DFT results

crystal	symmetry	case	method	remark	result
free monolayer of h-BN	-	recoil ejection of N from the surface, kick 50° from the outward normal at a random open azimuth to the N atom, which has 3 N-B bonds to the surface and is outermost, 4.06 nm² cell at 0 K, one trajectory after a recoil of 21.58 eV	r2SCAN molecular dynamics	-	maximum force opposing ejection of the N atom 3.81 eV/Å; N rise at F<sub>max</sub> 2.14 Å; ejection angle from the surface normal as the N clears the surface 20 deg; E<sub>∥</sub> of N as it clears the surface 0.14 eV; instantaneous kinetic energy of the substrate atoms as the N breaks clear 4.58 eV; largest slab-atom displacement at the moment the ejected N comes clear 0.71 Å
Co (cobalt)	P6<sub>3</sub>/mmc	self-supporting film (orientation (0001), thickness 0.79 nm), slab of 4 atomic layers, ordered Cl adlayer (9.6 atoms/nm²) on the top surface	r2SCAN on rescaled PBEsol geometries	this method missed its lab check on elements' work functions	mean work function φ (upper and lower surfaces) 4.80 eV
P(CH<sub>3</sub>)<sub>3</sub> on θ-CuAl<sub>2</sub>(101), Al/Cu termination	-	-	rev-vdW-DF2	this method missed its lab check	adsorption energy (negative values indicate binding) -1.22 eV; ΔE<sub>f</sub> (vs. CH<sub>4</sub>(g), PH<sub>3</sub>(g), H<sub>2</sub>(g)) 0.13 eV
reaction 5 HfSi(s) + Si2Cl6(g) → 7/2 HfSi2(s) + 3/2 HfCl4(g)	-	-	r2SCAN+rVV10//rev-vdW-DF2	this method missed its lab check, putting depositions too far uphill	electronic energy of reaction -1.58 eV; ΔG<sub>rxn</sub> (200 °C, each gas at 1 bar) -2.12 eV; ΔG<sub>rxn</sub> (300 °C, each gas at 1 bar) -2.21 eV; ΔG<sub>rxn</sub> (400 °C, each gas at 1 bar) -2.31 eV
Mo-site-doped 2H-MoS<sub>2</sub> (P63/mmc) with an atomic ratio Re/(Mo + Re) of 3.12% (5.8×10²⁰ cm⁻³)	-	bulk layered structure, periodically repeated neutral impurities, r2SCAN+rVV10 lattice of the pure host, spin-orbit coupling not included	r2SCAN on r2SCAN+rVV10 geometries	not checked against measurements	ΔE<sub>C</sub> on doping, lowest sublevel of the split edge -0.049 eV; CB-edge spectral weight in the lowest split level 72 %; E(2nd-lowest split CBM level, doped) − E<sub>CBM</sub>(undoped) -0.001 eV; spectral weight of the second-lowest sublevel of the split CBM 26 %
cubic SiC (3C, F-43m) doped with 7.6×10²⁰ cm⁻³ Be (1.56% of the Si sites)	-	neutral dopants in a periodic supercell, lattice constants fixed at the undoped r2SCAN values, 3m site symmetry	DFT (r2SCAN)	not checked against measurements; another form is close in energy, and other methods may prefer it	mean stress-free linear lattice strain -0.008 %; fractional lattice constant change divided by dopant number density -0.10 Å3; calculated bandgap shift caused solely by the dopants' lattice strain 0.000 eV
a-In–Ga–Zn–O with cation ratio In:Ga:Zn = 3:1:1	-	In atom (bonded to 5 O at 2.04 to 2.21 Å), defect-free quenched configuration #6	LAK on r2SCAN geometries	such values missed their lab check, which had only other elements; a learned potential made the glass	¹¹⁵In nuclear quadrupole coupling constant (C_Q) 153 MHz
H interstitial near the 4H-SiC(11-20)/nitrided SiO<sub>2</sub> interface	-	amorphous SiO<sub>2</sub> layer, 1.4 Å away from interface 1, bonded to 1 nitrogen when the charge is +1 and to 1 silicon when it is -1	hybrid DFT (HSE06)	one site in one model; one charge is only metastable; the H stays a proton, with its electrons on the stack's own atoms; its depth differs with its charge; this method missed its lab check; includes rebonding	vertical transition level for charge 0 to +1 above the VBM of 4H-SiC 0.83 eV; lattice relaxation energy following the vertical 0 → +1 transition 2.74 eV; ΔQ (+1/0) 10.5 amu^½ Å
glassy Ga<sub>2</sub>O<sub>3</sub>	-	O atom (bonded to 3 Ga; 2.08 Å from the defect) at interstitial H (charge -1; as a hydroxyl; nearest metals Ga at 2.4 Å, Ga at 2.4 Å, Ga at 2.9 Å, Ga at 3.3 Å and Ga at 3.4 Å)	DFT (r2SCAN)	not checked against measurements; a learned potential made the glass; metals trap two of the electrons; includes a lasting rearrangement of the glass; without the cell's charged background, about 0.2 eV higher per unit of positive charge; with the core hole its sign may differ	initial-state O 1s binding energy relative to the average for oxygen in the defect-free film 0.38 eV; initial-state chemical shift of the O 1s XPS binding energy from the same atom's defect-free value 0.12 eV
a shorted capacitor of wurtzite Al0.67Sc0.33N (0001) between Ti-ended TiN(111) electrodes	-	8 cation planes thick, ordered alloy with zigzag chains of the rarer cation, rock-salt TiN strained to fit the film, abrupt single-domain model, with Ru in place of the metal of the electrode's first plane at its top interface, polarized toward the top interface	r2SCAN+rVV10	not checked against measurements; the electrode is strained by up to 5.6%	shift in the top-interface electron SBH from the unmodified interface's -0.02 eV
beta-silicon nitride	P6<sub>3</sub>/m	S<sub>N</sub> defect, charge -3, C1 but nearly Cs symmetry, atom: the defect's S, with 2 Si and 1 N as neighbours	DFT (r2SCAN)	-	maximum eigenvalue of the atom's 3×3 on-site Hessian block (all other atoms frozen) 19.9 eV/Å²; intermediate principal value of the onsite force-constant tensor Φ<sub>ii</sub> (all other atoms clamped) 16.9 eV/Å²; lowest eigenvalue of the single-atom Hessian (all other atoms frozen) 3.89 eV/Å²
SiH<sub>3</sub>CH<sub>3</sub> on iPr-amd-precovered Ni/Si-terminated NiSi(111) (1.3 iPr-amd/nm²)	-	1.54 nm² cell, iPr-amd: N,N'-diisopropylacetamidinate	optB88-vdW//rev-vdW-DF2	the same calculation in rev-vdW-DF2 missed its lab check on clean surfaces; an adsorbed state may be short-lived; the clean surface's cell may differ in width	change in adsorbate binding energy from the clean surface (positive = weakened, negative = strengthened) -0.16 eV
W (tungsten)	Pm-3n	diffusion of interstitial beryllium	PBEsol on r2SCAN geometries	not checked against measurements; activation energies built on it missed their lab check	migration barrier in all three dimensions 0.33 eV
Al<sub>3</sub>O<sub>3</sub>N with an amorphous structure	-	reaction Al-O + NH3 → Al-NH2 + H-O of one molecule with one Al-O bond, at one 1.98 Å bond picked as typical, with the attacked Al bonded to 3 O and 2 N, and the leaving O to 3 Al at angles of 88° and 123° to the bond, with the molecule beside it, before it reacts	r2SCAN+rVV10	a learned potential made the glass; other bonds change too	Bader effective charge of the Al being attacked 2.46 e; leaving O Bader charge -1.64 e; q<sub>Bader</sub>(N of the molecule) -1.63 e; net Bader charge on the transferring H 0.56 e
O interstitial defect in amorphous InGaZnO<sub>4</sub>	-	at a site where it rests at charge 0 as a peroxide ion, with O bonded to Ga at 1.98 Å, Zn at 2.23 Å, In at 2.25 Å, and O bonded to Ga at 1.97 Å, Zn at 2.43 Å, Fermi level at the conduction band minimum, against ½O2	DFT (r2SCAN)	a learned potential made the glass; not checked against measurements, and a related check on crystals missed; a single hole may be bound too weakly; one site in one model	defect formation energy, q = -1 -0.33 eV
dimerized Si<sub>0.5</sub>Ge<sub>0.5</sub>(100) (2×1) with one H at each end of every dimer, after O adsorption at an areal density of 13.1 atoms per nm²	-	surface area of 1.23 nm² per cell	r2SCAN+rVV10	a rebuilt layer, which a real surface needn't reach; from a provisional projection; one random arrangement of the alloy	mean ICOHP prior to modification of the retained back-bonds to Ge and Si neighbours, for surface Si later bound to 2 newly introduced O -5.44 eV; post-modification mean ICOHP of intact back-bonds to Ge and Si at surface Si sites with 2 added O -5.55 eV
bilayer of HfSSe (Se-Hf-S from the bottom) on GaSe sliding from AbbA BaC to AbbA CbA stacking	-	stacking written from the bottom layer up, anion sites capitalized, lattice mismatch fully accommodated by strain	r2SCAN+rVV10	not checked against measurements	interlayer binding energy (in AbbA CbA stacking) 16.18 meV/Å²; barrier to slide out of AbbA CbA stacking 18.49 meV per unit cell; sliding barrier per area (out of AbbA CbA stacking) 1.544 meV/Å²; interlayer sliding barrier out of the AbbA BaC stacking 8.99 meV per unit cell
O vacancy with one H inside, in amorphous GaZnO (cation ratio Ga:Zn = 2:1)	-	charge -1, with H bonded to Ga at 1.69 Å, Zn at 2.02 Å, Ga at 2.10 Å, and 2.43 Å from the nearest O	DFT (r2SCAN)	a learned potential made the glass; this method's wavenumbers just missed their lab check	wavenumber of the stiffest harmonic H mode 1392 cm⁻¹; net Bader charge of H -0.50 e
α-alumina	-	C<sub>O</sub>-Ge<sub>Al</sub> pair, charge 0, spin 1/2, about C1 symmetry, nucleus: Al with 5 O at 1.85 to 2.03 Å and 1 C at 2.00 Å, 2.0 Å from the atom with the most spin	r2SCAN on HSE06 geometries	-	²⁷Al nuclear quadrupole coupling constant (NQCC) -10.5 MHz; spin density integrated over the atom's Voronoi cell 0.019 electrons
HfSiO4 on Si(001)	-	Si atom (bonded to 3 O at 1.60 to 1.65 Å and 1 Si at 2.39 Å; 1.3 Å from the defect's centre; 6.2 Å into the amorphous HfSiO4 from the interface) at an O vacancy (charge 0; 5.7 Å into the amorphous HfSiO4 from the interface) in a stack	r2SCAN ΔSCF on HSE06 geometries	atoms' shifts narrowly missed their lab check; one small model of the interface; the frozen core made Si's shifts 12% too large in test molecules	ΔE<sub>B</sub>(Si 2p) relative to the same atom in the defect-free system -0.59 eV
a 2-atom Pd cluster on α-cristobalite SiO2(101) with 2.4 OSiMe3 and 2.4 OH per nm²	-	unreacted with the surface	DFT (PBEsol)	the same calculation in r2SCAN+rVV10 missed its lab check; may include a change of the surface itself; an atom lies within the surface; rests on an intact structure that is metastable against reacting with the surface	heaped or upright form energy, taken relative to the flat-lying form 0.45 eV
SiH<sub>3</sub>SiH<sub>2</sub>SiH<sub>2</sub>* on Co/Si-terminated CoSi(100) precovered with 8.5 Cl*/nm²	-	in-plane cell area 1.17 nm²	optB88-vdW//rev-vdW-DF2	the same calculation in rev-vdW-DF2 missed its lab check on clean surfaces; the surface itself rearranges; the layer rearranges into a higher form than its reference, and a lower one may exist	formation energy relative to SiH<sub>4</sub>(g) and H<sub>2</sub>(g) 0.51 eV
Mn_Al at the CSL interface between Al<sub>3</sub>Sc(111) and wurtzite AlN(000-1) with N termination of the AlN	-	one solute per 1.16 nm² of interface, lattice-matched at 4:13 surface cells with a 13.9° twist, mismatch strain of 3.2% and 3.2% taken up by AlN	RPBE	not checked against measurements; an idealized interface, with no sites tried inside the AlN	impurity segregation energy at the most favourable site with respect to a substitutional lattice site in bulk Al<sub>3</sub>Sc (negative = exothermic) -0.42 eV
reaction MoCp(CO)2(NO)* → Mo(CO)2(NO)* + (Cp)* on Mo(321) precovered with 10.8 NH per nm²	-	in-plane cell area 1.67 nm²	harmonic transition-state theory on rev-vdW-DF2	this method missed its lab check on clean surfaces' barriers; the surface itself rearranges; an adsorbed state may be short-lived; it may split as it lands; the barrier may be far too high, as the path may not begin at the reactant's lowest pose; only an estimate, as no saddle converged; may be too fast, as any rise to the separated fragments isn't counted	200 °C forward rate constant, log10(k/s⁻¹) -7.6; 300 °C forward rate constant, log10(k/s⁻¹) -4.1; 400 °C forward rate constant, log10(k/s⁻¹) -1.6
W-site-doped 2H-WS<sub>2</sub> (P63/mmc) with an atomic ratio Fe/(W + Fe) of 4.17% (7.7×10²⁰ cm⁻³)	-	layered bulk, ordered neutral dopant array, undoped-host r2SCAN+rVV10 cell, -6m2 site, no SOC	TASK on r2SCAN+rVV10 geometries	not checked against measurements; another form is close in energy, and other methods may prefer it	shift of the lowest majority-spin component of the split CBM relative to the undoped CBM 0.059 eV; spectral weight carried by the lowest component of the split majority-spin conduction band edge 64 %; shift of the second-lowest majority-spin component of the split CBM relative to the undoped CBM 0.222 eV; percentage spectral weight of the second-lowest split CBM level, majority-spin channel 22 %
oxygen vacancy (V_O) in amorphous indium scandium oxide with In:Sc = 5:1	-	average of 5 sites, O surrounded by 3 In + 1 Sc	hybrid DFT (HSE06)	a learned potential made the glass; probably too shallow; leaves out levels buried in the valence band	filled KS defect level referenced to the conduction-band minimum, charge 0 -1.09 eV
one germanium atom incorporated on the titanium sublattice of TiSi at 5.1 Å below the Si/Ti-terminated (210) face	-	in the b < c < a setting	rev-vdW-DF2	-	signed vertical distance of Ge above the clean slab's top atoms -5.27 Å; off-site displacement of Ge 0.34 Å; Ge–Si nearest-neighbour distance 2.41 Å; q<sub>Bader</sub>(Ge) -0.08 e; largest atomic displacement in the host lattice 0.18 Å
the reaction IrCl(CO)3* → Ir(CO)3* + Cl* on Al/Ir-terminated IrAl(110) precovered with 7.8 H per nm²	-	1.02 nm² cell	harmonic transition-state theory on r2SCAN+rVV10//rev-vdW-DF2	the same calculation in rev-vdW-DF2 missed its lab check on clean surfaces' barriers; a bond is so stretched that an adsorbate may be little more than its pieces; an adsorbed state may be short-lived; may be too fast, as any rise to the separated fragments isn't counted	200 °C forward rate constant, log10(k/s⁻¹) 9.6; 300 °C forward rate constant, log10(k/s⁻¹) 10.1; 400 °C forward rate constant, log10(k/s⁻¹) 10.5
gas-phase reaction Hf(CH3O)(MeCp)2(CH3) + cyclo[OSiH2OSiH2OSiH2] → Hf(OSiH2OSiH2OSiH2OCH3)(MeCp)2(CH3)	-	second reactant: a molecular model of a siloxane ring of three Si; surface modeled: silica	ωB97X-D3(BJ)	-	Hirshfeld (stockholder) charge of hafnium in the product 0.58 e; Hirshfeld charge of the reaction-site Si atom in the product 0.47 e
O/NiAl(110) with 26.0 O atoms nm⁻² adsorbed on the originally clean surface	-	removal of one surface atom as AlO(g), surface area of 0.92 nm² per cell	rev-vdW-DF2//r2SCAN+rVV10	not checked against measurements; a rebuilt layer, which a real surface needn't reach; an upper bound; its electronic state is in doubt	lowest-energy removal cost among the sites examined, any ligands taken off the surface 7.79 eV
short-circuited IrO<sub>2</sub>(100)/Hf<sub>0.5</sub>Zr<sub>0.5</sub>O<sub>2</sub>(001)/IrO<sub>2</sub>(100) capacitor with a polar Pca2_1 film and O-terminated electrodes	-	8 cation planes thick, ordered alloy, rutile IrO2 strained to fit the film, abrupt single-domain model, polarization counted from cubic fluorite, with 1 O added for each outermost cation at its top interface, polarized away from the top interface	PBEsol on r2SCAN+rVV10 geometries	the same calculation in HSE06 missed its lab check; the film became distorted at an interface	electron Schottky barrier height with polarization pointing away from the interface 3.34 eV; electron injection barrier at the electrode to which the polarization points 1.46 eV; p-type Schottky barrier with polarisation pointing away from the interface 0.71 eV; hole barrier Φ<sub>h</sub> at the interface with positive bound polarization charge 2.59 eV
N-for-O substitution in amorphous Ga-Zn oxide with 1 Ga to every 2 Zn	-	O site, d(O–Ga) = 1.86, 1.88 Å and d(O–Zn) = 1.96 Å in the pristine structure, E<sub>F</sub> = E<sub>CBM</sub>, chemical potentials from ½N<sub>2</sub> and ½O<sub>2</sub>	DD-PBE0	a learned potential made the glass; not checked against measurements, and a related check on crystals missed; a single hole may be bound too weakly; one site in one model	defect formation energy, q = 0 4.46 eV